DFT results

DFT (r2SCAN) gives the (010) surface of Al3AsSb2 (Imm2) (12.7 Å film) a specific surface energy of 0.7 J/m^2.
DFT-PBEsol gives the (110) surface of AgCuO4 (Imma) (6.1 Å film) a ⟨d_NN⟩ of 1.882 Å, a height difference between the highest and lowest nuclei in the film of 4.814 Å and a shortest nearest-neighbor distance of 1.807 Å.